DFT results

| formula | case | method | Al–O interatomic distance for the new bond in the product structure [angstrom] |
|---|---|---|---|
| α-Al2O3(0001) hydroxylated to 15.3 bridging OH/nm² | reaction O-AlH2(NMe3)* + H2O → O-AlH(OH)(NMe3)* + H2 (co-reactant's ligand exchange; following O-H* + AlH3(NMe3) → O-AlH2(NMe3)* + H2; the grafted Al is bonded to one O and one OH of the surface), computational cell spanning 1.37 nm^2 | r2SCAN+rVV10 | 1.85 |